Simulation summary

Task: estimate the r2SCAN+rVV10 result for Li2Cs2TeSe in P4mm, tetragonal.
Answer: hole mass (in the ab plane) 0.87 m_e and hole mass (along c) 4.2 m_e

Task: estimate the DFT-r2SCAN result for monoclinic TaRbO3.
Answer: shear modulus 29.2 GPa, Young's modulus 77.6 GPa, Poisson ratio 0.33, density 6.27 g/cm³, hydrostatic bulk modulus 71.3 GPa and universal anisotropy index 1.5

Q: What does DFT-r2SCAN give for Ga2Zn2Ag4Mg in C2/m, monoclinic?
A: The elastic constant (C46) is -3.9 GPa.

Task: estimate the DFT-r2SCAN result for TaHfB2 in Amm2, orthorhombic.
Answer: nearest neighbours (B–B) 1.87 Å, nearest neighbours (Ta–B) 2.42 Å and nearest neighbours (Hf–B) 2.47 Å